| compound | space group | case | theory | result |
|---|---|---|---|---|
| Cu6CoNb2Ti | P4mm, No. 99 | - | DFT (LDA) | formation energy from the elements 0.0 eV atom⁻¹ |
| Heusler Fe2MnSi | - | +1.5% biaxial strain in the (001) plane | hybrid DFT (HSE06) | D(E) averaged from about 0.2 eV below to about 0.2 eV above E_F 0.392 states/eV per atom; spin polarization near E_F -22.39 %; maximum local spin moment 3.086 μ_B |